DFT results

defect pyrochlore RbFe2F6 was studied in r2SCAN+U, where its E_f equals -2.7 eV atom⁻¹.

NaLiMn2Cl6 [Pmn21, no. 31] was studied in r²SCAN, where its atomic volume equals 22 Å^3/atom.

Within HSE, dry ice (CO2) is found to have a computed Eg of 8.6 eV.

Within HSE, LiLuO2 [P21/c, no. 14] is found to have a computed minimum vertical gap between the valence and conduction bands of 6.05 eV, a density of 8.48 g/cm³ and an E_compound − E_competing phases of 54 meV atom⁻¹.

Within TASK, Ra2SrUO6 [I4/m, no. 87] is found to have a computed energy difference ΔEg between the smallest direct and fundamental band gaps in TASK of 0.01 eV.

TcBr3 [R-3c, no. 167] was studied in r2SCAN+rVV10, where its maximum magnetic moment on an individual atom equals 1.49 μB, its magnetization equals 0.00 T, its absolute value of the spin polarization at EF equals 0.0 % and its energy of the lowest non-ferromagnetic order relative to the ferromagnetic state equals -44 meV per magnetic atom.

Within r²SCAN, LaCoGe [P4/nmm, no. 129] (spin-paired calculation) is found to have an E_f of -0.5 eV atom⁻¹.

Y2Mn3P2O2 [Cmcm, no. 63] was studied in r2SCAN+rVV10, where its computed Eg equals 0.0 eV.